{"compound": "Zn2Au4CuCa", "space_group": "R-3m", "method": "DFT (r2SCAN)", "real part ε_1 of the complex permittivity for 633 nm light": -15, "dielectric loss factor ε″ at 633 nm wavelength": 13}
{"compound": "Ag2CdIn2", "space_group": "C2/m", "method": "DFT (r2SCAN)", "real part ε_1 of the complex permittivity for 633 nm light": -24, "dielectric loss factor ε″ at 633 nm wavelength": 36}